We ran r2SCAN on r2SCAN+rVV10 geometries on a surface O atom (bonded to 3 Zn, and to N of the adsorbate; 1.7 Å below the adsorbate-free surface's top heavy atom) beside reacted NF3 (split into NO (with O from the slab, on O), F (on In and Zn) and 2 × F (on Ga)) on bare, unpassivated amorphous InGaZnO4 (coverage 0.86 × 10¹⁴ cm⁻²) (remark: one small patch, and a learned potential made the glass; other products may be lower) and found that its O Bader charge (ground state) is -0.89 e. When a surface O atom (bonded to Si, and to C of the adsorbate; 1.8 Å below the adsorbate-free surface's top heavy atom) beside reacted CO (inserted into a surface Si-O bond) on dehydrated a-SiO2 (strained, exposed Si sites, 1.4 free OH nm⁻²) (coverage 0.69 × 10¹⁴ cm⁻²) is calculated with r2SCAN on r2SCAN+rVV10 geometries (remark: one small patch, and a learned potential made the glass; the surface is metastable, as it has a lower form; other products may be lower), the O Bader charge (ground state) is -1.39 e and the Bader charge on O in the core-hole state, including the charge of the hole is -0.80 e. We ran r2SCAN on the point defect Au_{Al} in alpha-Al2O3 (in the q = +2 charge state) and found that its mean Bader charge per atom for 6 O atoms lying 2.0 Å from the defect center is -1.29 e, its Bader atomic charge at a single Al site (distance to defect centre: 2.8 Å) is 2.50 e, its mean Bader charge per atom for 3 Al atoms lying 2.9 Å from the defect center is 2.51 e, its mean Bader charge per atom for 3 O atoms lying 3.2 Å from the defect center is -1.67 e and its mean Bader charge per atom for 2 Al atoms lying 3.3 Å from the defect center is 2.51 e. When interstitial Cu in monoclinic HfO2 in P21/c (charge +1) is calculated with r2SCAN, the Bader atomic charge at a single O site (distance to defect centre: 1.9 Å) is -1.27 e, the mean Bader charge per atom for 2 O atoms lying 2.0 Å from the defect center is -1.32 e, the Bader atomic charge at a single O site (distance to defect centre: 2.4 Å) is -1.37 e, the Bader atomic charge at a single O site (distance to defect centre: 2.5 Å) is -1.30 e, the Bader atomic charge at a single O site (distance to defect centre: 2.6 Å) is -1.31 e and the Bader atomic charge at a single Hf site (distance to defect centre: 2.6 Å) is 2.60 e.